{"compound": "Mo_Al substitutional defect at the coincidence interface between RuAl(110) and O-terminated SiO₂(0001) (α-quartz)", "system": "most compressed Al site substituted (one solute per 1.26 nm²), 10:6 commensurate cells, misorientation 0°, SiO₂ strains 1.1% and -1%", "method": "r²SCAN", "remark": "not checked against measurements; an idealized interface, with no sites tried inside the SiO2; the partner has distorted; may not be fully relaxed; the host has moments that may be an artifact; the interface was relaxed in a higher electronic state", "solute binding energy relative to a substitutional site in bulk RuAl, negative if bound [eV]": 1.03}
{"compound": "Ni substituting for Al at the Σ7 (321)[-111] symmetric tilt grain boundary in CsCl-type RuAl", "system": "substituting for Al 2.8 Å from the boundary plane, one solute atom per 1.00 nm²", "method": "r²SCAN", "remark": "not checked against measurements", "solute binding energy relative to a substitutional site in bulk RuAl, negative if bound [eV]": -0.03}
{"compound": "P substituting for Al at the coincidence interface of RuAl(110) with Ti(0001)", "system": "one solute atom per 1.26 nm², matched at 10:18 surface cells, rotated by 5.3°, Ti strained by -2.2% and -4.2%", "method": "GGA-PBEsol", "remark": "not checked against measurements; an idealized interface, with no sites tried inside the Ti", "segregation energy at the most stable site, relative to a substitutional site in bulk RuAl (negative = favorable segregation) [eV]": -0.15}